Computed values

Compound  Symmetry  Case  Method  Remark  Result
strontium calcium hafnium oxide SrCaHf2O6  #123  -  PW91  doubtful: it includes the strain energy of another functional's geometry  formation energy per atom -3.41 eV atom⁻¹
silver plumbite  #15  +3% biaxial strain parallel to (001)  vdW-DF-cx  doubtful  hole conductivity effective mass (directional harmonic mean) 1.147 mₑ
hafnium zirconium niobium nitride Hf2Zr2NbN5  #139  -  GGA-PBE  -  average DOS within approximately ±0.2 eV of the Fermi level 0.312 states/eV per atom
ScGeSbSe4  Cmme  -  PET-OMat-S (machine-learned potential)  -  Hill-averaged shear modulus GH 29.43 GPa; E_VRH 74.32 GPa; Poisson's ratio from the Hill-averaged bulk and shear moduli 0.263; polycrystalline longitudinal sound velocity 4.190 km/s; vt (polycrystal) 2.378 km/s; Debye temperature derived from elastic moduli 268.1 K
tungsten chromium nitride WCrN  #129  uniaxial strain ε = +2% along [110]  GGA-PBE  -  average DOS within approximately ±0.2 eV of the Fermi level 0.517 states/eV per atom; E_strain 6.663 meV per atom; uniaxial stress (+ tensile, − compressive) 10.40 GPa
niobium tungsten oxide NbWO5  #107  at 20 GPa  r²SCAN+rVV10  -  average DOS within approximately ±0.2 eV of the Fermi level 0.159 states/eV per atom
beta-sodium thioantimonate  -  -  GW (G0W0@PBE)  -  computed energy gap 3.39 eV
ScBAs2  Cm  -1.5% biaxial strain in the (001) plane  GGA-PBE  -  volume 17.2 A^3/atom
strontium molybdenum rhenium oxide Sr2MoReO6  #225  -  GGA-PBE  -  average DOS within approximately ±0.2 eV of the Fermi level 0.340 states/eV per atom
indium gallium nitride InGaN2  #156  -  GGA-PBE  -  elastic stiffness coefficient c33 284.1 GPa; elastic stiffness coefficient c44 59.06 GPa; Poisson's ratio from the Hill-averaged bulk and shear moduli 0.286; theoretical Vickers hardness (Hv, empirical model) 10.46 GPa; polycrystalline longitudinal sound velocity 6.033 km/s; vt (polycrystal) 3.305 km/s
ruthenium palladium germanide RuPdGe  #129  -  GGA-PBEsol  -  volume 15.0 A^3/atom
PtSO  #160  -  PBE+D3(BJ)  -  lowest q = 0 optical phonon frequency ν_opt (minus sign if imaginary) 354.7 cm⁻¹; average electronic part of the relative permittivity 9.631
FeCr3S8  R-3  -  MACE-MPA-0 (machine-learned potential)  -  lowest q = 0 optical phonon frequency ν_opt (minus sign if imaginary) 156.0 cm⁻¹
Ga4NP3  #115  applied [100]–[001] shear of +4.5%  PET-OMAD-S (machine-learned potential)  without LO-TO splitting  ω_max(Γ) 473 cm⁻¹
intermetallic TiRuIrAl  #99  uniaxial strain ε = +2% along [110]  PET-OMat-S (machine-learned potential)  without LO-TO splitting  ω_max(Γ) 395 cm⁻¹
rubidium manganese telluride RbMnTe2  #119  +1.5% biaxial strain parallel to (001)  LDA  -  volume 31.3 A^3/atom
MoWS3Se  #156  -  PBE+D3(BJ)  -  computed energy gap 0.76 eV
scandium gallium aluminum nitride ScGaAlN3  #156  -  PBE0  -  computed smallest direct gap 4.021 eV
copper  #139  -  GFN1-xTB (tight binding)  doubtful: the cell is unstable against strain in DFT  elastic stiffness coefficient c11 64.42 GPa; elastic stiffness coefficient c12 78.45 GPa; elastic stiffness coefficient c13 68.25 GPa; elastic stiffness coefficient c33 90.73 GPa; elastic stiffness coefficient c44 29.41 GPa
carbon dioxide  #119  -  HSEsol  -  computed smallest direct gap 10.23 eV
Cs2ClBr  #166  -  PBEsol+D3(BJ)  doubtful  hole conductivity effective mass (directional harmonic mean) 1.722 mₑ
lead zirconate  #87  in the unit cell of PbTiO3  GGA-PBE  -  hole conductivity effective mass (directional harmonic mean) 1.197 mₑ
Nb3TaAs2P2  #25  -2.4% biaxial strain parallel to (001)  r²SCAN  -  E_strain 22.73 meV per atom; average in-plane stress (tensile positive) -9.077 GPa
bismuth scandium aluminum oxide BiSc2AlO6  #146  in the unit cell of BiFe2AlO6  r²SCAN  -  average nearest-neighbour interatomic distance 1.953 Å; mean first-shell distance at the Sc site 2.047 Å